DFT results

Within r2SCAN, F at the Σ3 [11̄0] symmetric tilt grain boundary with (111) boundary plane in bcc Mo (1.45 solute atoms per nm²) (remark: this method missed its lab check) is found to have a segregation energy from its most stable site in bulk Mo (negative if bound) (most stable site) of -2.43 eV.